First-principles data

crystal & symmetry & system & method & remark & z − z_bulk (z along the outward surface normal) [Å] & displacement parallel to the surface from the ideal bulk site [Å] & q_Bader [e] & nearest N–Ti separation [Å] & magnetic moment on the atom [Bohr magnetons] \\
\hline
TiN & Fm-3m & (111) surface, 17.1 Å slab, relaxed in the 1×1 cell, cut between atomic planes 1.22 Å apart, with N outermost on one side and Ti on the other, on the side cut with N outermost, for the N atom 2.30 Å below the outermost atom & DFT-r2SCAN & r2SCAN probably overstates the clean faces' magnetism & -0.08 & 0.00 & -1.70 & 2.062 & 0.00 \\